Simulation summary

a (111)-oriented rock-salt MgO/CaO superlattice (alternating 1 and 1 cation layers, zero stress, space group R-3m, pseudocubic axes with a ≤ b ≤ c) was studied in PBEsol (remark: the same calculation in PBEsol on the r2SCAN+rVV10 structure missed its lab check), where its a-axis high-frequency permittivity ε_∞ equals 3.65, its clamped-ion permittivity along the b axis equals 3.65 and its optical permittivity ε_∞ along c equals 3.65. Within PBEsol, perovskite-phase NaTaO3 (Pnma structure fully optimized at 0 GPa, pseudocubic axes chosen so that a ≤ b ≤ c) (remark: the same calculation in PBEsol on the r2SCAN+rVV10 structure missed its lab check) is found to have an a-axis high-frequency permittivity ε_∞ of 5.28, a clamped-ion permittivity along the b axis of 5.28 and an optical permittivity ε_∞ along c of 5.27.